Simulation summary

formula; symmetry; functional; computed band-gap energy [eV]
Cs2TlBr3; Immm; hybrid DFT (HSE06); 4.56